Computed values

Formula & Space group & Method & Exothermicity of the O2 uptake reaction [eV per molecule] & O2 mass uptake (step 1) [%] \\
\hline
InKSe2 & I4/mcm & r2SCAN+rVV10 & 3.67 & 7.7 \\